Task: estimate the LDA+U result for BaCrO4 (Cmcm).
Answer: effective mass of electrons 1.39 mₑ

Task: estimate the PBEsol result for the (110) surface of CoGaGe (F-43m) (11.8-Å-thick slab).
Answer: surface energy 1.4 J m-2